Computed values

We ran LDA+SOC on BaGe (barium monogermanide) (Cmcm, No. 63) and found that its density of electronic states g(E) within roughly 0.2 eV on either side of the Fermi level is 0.342 states/eV per atom and its average electron speed at the Fermi level is 3.304 10⁵ m/s.